Simulation summary

With r²SCAN, we obtain for NiAuYGe₂ [I-4m2] (constrained to the YCuNiGe₂ lattice) a ⟨dNN⟩ of 2.513 Å and an average nearest-neighbor distance at the 4-coordinate Au site of 2.418 Å.
With PBEsol, we obtain for V₂Ta₂CN [P-3m1] a second-order elastic constant C33 of 461.9 GPa, a second-order elastic constant C44 of 100.8 GPa, an orientationally averaged unscreened plasma frequency of 4.018 eV, a ħω_p,ab of 4.006 eV, a c-axis unscreened plasma energy of 4.042 eV and a direction-averaged ρλ of 13.10 10⁻¹⁶ Ω m².
With OFR2, we obtain for MoTiN₂ [Pnnm] a density of electronic states g(E) within roughly 0.2 eV on either side of the Fermi level of 0.390 states/eV per atom.
With r²SCAN, we obtain for CuTe [R3m] a D_calc of 7.381 g/cm3, a ⟨dNN⟩ of 2.655 Å, a cell length a of 10.88 Å, a unit-cell parameter c of 3.772 Å and an average nearest-neighbor distance at the 7-coordinate Cu site of 2.677 Å. In the lab, CuTe (Pmmn) shows a density of 7.1 g/cm³.
Calculations on InHgNaBr₆ [P312] with PET-OMat-S+D3(BJ) (machine-learned potential) yield a GH of 5.82 GPa, a VRH-averaged elastic modulus E of 15.93 GPa, a second-order elastic constant C11 of 33.94 GPa, a second-order elastic constant C12 of 21.17 GPa, a second-order elastic constant C13 of 12.62 GPa and a second-order elastic constant C33 of 26.29 GPa.
Calculations on B₃N₂P [I-4m2] (P = 3 GPa) with GFN1-xTB (tight binding) yield a V/N of 7.7 Å³/atom.
With TM, we obtain for AlSc₃N [Cmmm] a formation energy from the elements of -1.04 eV atom⁻¹.
Calculations on Ga₂O₃ [P6₃/mmc] with r2SCAN0 yield a calculated band-gap energy of 5.10 eV. Measurements on Ga2O3 (C2/m) find a band gap of 4.8 eV (approximate).